First-principles data

When Pca2₁ Hf₀.₅Zr₀.₅O₂ with 6.25% Li on cation sites, compensated by vacancies on 4.69% of O sites (fully relaxed, single Hf₁₅Zr₁₅Li₂O₆₁ SQS) is calculated with PBEsol (remark: not checked against measurements; the polar phase is strongly distorted), the lattice constant a is 5.200 Å, the lattice constant b is 5.044 Å and the lattice constant c is 5.085 Å.
We ran HSE06 on r2SCAN+rVV10 geometries on a slab model of the orthorhombic Pca21 Hf₀.₅Zr₀.₅O₂ (011) surface (free-standing, 6 cation layers) (polarized along c, alternating planes of hafnium and zirconium, F⁻ attached to the positive face and fluorine substituted for oxygen on the negative face, 1 of each per 37 Å²) (remark: not checked against measurements; the bare film is only metastable) and found that its energy change from the bare film (per pair of charges put on the faces, taking up HF and giving off H2O, negative if favorable) is -4.004 eV and its change in ionisation energy from the bare film (from the bulk band edge, mean of both faces) is 0.73 eV.
When Cr replacing In (Cr_In) in bixbyite In₂O₃ (Ia3̄) (1×10²⁰ cm⁻³ of neutral defects at In(C2) sites, each with 3 unpaired electrons) is calculated with r2SCAN + T-matrix and Boltzmann transport (remark: this method missed its lab check; leaves out scattering by the defect's spin or reorientation), the lattice thermal conductivity at 300 K (with only the defect's mass change) is 13.1 W/(m K) and the lattice thermal conductivity at 300 K (with only the defect's force-constant change) is 13.1 W/(m K).
When the etch step (*GeH)(*Si)2Si(OH) + HF(g) + H2O(g) → (*GeH)(*Si)2SiF + H2O(g) + H2O(g) (HF replacing OH, with H2O as the proton's relay) on dimer-reconstructed (100) face of Si₀.₅Ge₀.₅ with OH bound to each dimer's silicon atom and H to its germanium partner, alternating sides along the row (silicon atom with starting bonds of 1.66 Å to oxygen, 2.35 and 2.36 Å to silicon and 2.47 Å to germanium, losing the 1.66 Å bond, 1.22 nm² simulation cell) is calculated with r2SCAN+rVV10 (remark: one random arrangement of the alloy; the saddle covers only part of the step), the change in the cell's outward dipole (at the transition state, from the surface before the step) is 0.24 e Å, the Hirshfeld charge of the reacting Si atom (at the transition state) is 0.20 e and the Hirshfeld charge of the reacting F atom (at the transition state) is -0.19 e.
When SiH₂Cl₂* dissociating into SiH₂Cl* and Cl* on Ru/Si-terminated RuSi (CsCl type) (110) precovered with 2.1 trimethylenemethane per square nanometre (0.97 nm² cell, tmm: trimethylenemethane) is calculated with r2SCAN+rVV10//rev-vdW-DF2 (remark: the same calculation in rev-vdW-DF2 missed its lab check on clean surfaces' barriers; the surface itself rearranges; the layer rearranges into a higher form than its reference, and a lower one may exist; an adsorbed state may be short-lived; it may split as it lands; the barrier may be far too high, as the path may not begin at the reactant's lowest pose), the activation barrier from the adsorbed reactant is 0.61 eV.
We ran ωB97M-V/SMD//B3LYP-D4 on the aqueous etch step in which H₃PO₄ breaks the Si-O bond of the Ga-silicate cluster Si(OH)₃-OGa(OH)₂(H₂O) (explicit solvation by 3 further H2O, 1 mol dm⁻³ etchant, by an associative mechanism) (remark: this method missed its lab check; includes the metal's uptake of water; the metal may hold too few waters; forms with a further bridge, which can be much lower, were left out) and found that its electronic energy of the first transition state relative to the separated reactants (Si-O forms) is -54.3 kJ/mol and its electronic energy of the intermediate relative to the separated reactants (adduct) is -73.4 kJ/mol.
We ran LAK with a full core hole on r2SCAN geometries on an O atom (neighbours In at 2.11 Å (which has 5 O), In at 2.20 Å (6 O), In at 2.24 Å (6 O), In at 2.27 Å (6 O)) in amorphous oxide with a metal composition of In:Ga:Zn = 10:1:1 (pristine structure from quench run 5, 1 eV line broadening, absolute energy scale set by the measured peak of ZnO) (remark: such values missed their lab check; a learned potential made the glass) and found that its onset of the O K-edge absorption (where the cross-section reaches 0.25 Mb) is 531.71 eV, its centroid of the O K-edge absorption (over 528 to 548 eV) is 538.26 eV, its peak energy of the O K-edge absorption (1st of 3 peaks) is 533.3 eV, its peak energy of the O K-edge absorption (2nd of 3 peaks) is 535.1 eV and its peak energy of the O K-edge absorption (3rd of 3 peaks) is 536.9 eV.
When a surface Mo atom (bonded to 10 Mo, and to O and Ti of the adsorbate; 0.1 Å above the adsorbate-free surface's top heavy atom; one of 2 alike) beside intact adsorbed Ti(OMe)4 on Mo(110) (clean surface) (adsorption density 0.89 nm⁻²) is calculated with r2SCAN ΔSCF on r2SCAN+rVV10 geometries (remark: its lab check passed, but had no case like this), the core-level Mo 3d5/2 binding energy (from the Fermi level, calibrated to one measured line) is 227.79 eV, the core-level Mo 3d5/2 binding-energy shift (relative to the substrate's own line) is -0.10 eV, the initial-state part of the Mo 3d5/2 shift (relative to the substrate's own line) is -0.03 eV and the final-state (screening) part of the Mo 3d5/2 shift (relative to the substrate's own line) is -0.07 eV.
We ran r2SCAN on an O atom (bonded to 1 In and 2 Ga; 3.97 Å from the defect) at an O vacancy with one H 3.9 Å away (charge -1; as H on metal; the missing O was bonded to 1 In and 2 Ga; the metals nearest to the vacant site are In at 1.4 Å, Ga at 1.7 Å, Zn at 2.2 Å, Ga at 2.8 Å and Zn at 3.6 Å) in amorphous oxide with a metal composition of In:Ga:Zn = 1:2:1 (remark: not checked against measurements; a learned potential made the glass; metals trap two of the electrons, and in HSE06 such forms are almost never as stable as charge +1; without the cell's charged background, about 0.2 eV higher per unit of positive charge; with the core hole its sign may differ) and found that its initial-state O 1s binding-energy shift (relative to its element's mean in the defect-free film) is -0.76 eV and its initial-state O 1s binding-energy shift (relative to the same atom without the defect) is -0.04 eV.
We ran r2SCAN-D4//ωB97X-D3(BJ) on the gas-phase insertion Ti(CH3)2Cp2 + SiF2 → Ti(SiF2CH3)(CH3)Cp2 (remark: the same calculation in ωB97M-V missed its lab check on transition metals' reaction enthalpies) and found that its reaction enthalpy at 298 K is -230.2 kJ/mol.
When the wet chemical oxidation of the Ge-Si bond in SiGe (cluster model GeH₂(SiH₃)-SiH₃) by aqueous H₂O₂ (oxidation in a single concerted step, etchant 1 M, no additional explicit water) is calculated with ωB97M-V/C-PCM//B3LYP-D4 (remark: this method missed its lab check), the Gibbs energy of the reactant complex relative to the separated reactants (25 °C) is 33.5 kJ/mol, the Gibbs energy of the transition state relative to the separated reactants (Ge-O forms, Si-O forms, Ge-Si breaks and O-O breaks, 25 °C) is 169.0 kJ/mol and the Gibbs energy of the product complex relative to the separated reactants (25 °C) is -404.6 kJ/mol.
When ligand exchange between MoBr₄ and SiH₃N(CH₃)₂ to give Mo(N(CH₃)₂)Br₃ and SiH₃Br in the gas phase is calculated with ωB97X-D3(BJ), the activation entropy at 298 K and 1 bar (from separated reactants, triplet path) is -192.5 J/(mol K) and the zero-point contribution to the activation enthalpy (from separated reactants, triplet path) is 6.4 kJ/mol.